barium lead strontium oxide (Ba2PbSrO4) (Cmmm, No. 65)
functional: HISS
remark: doubtful: the cell and its end members may not have kept one structure
E_mix (ref. Ba3SrO4 and Pb3SrO4, both Cmmm): 4.023 meV per atom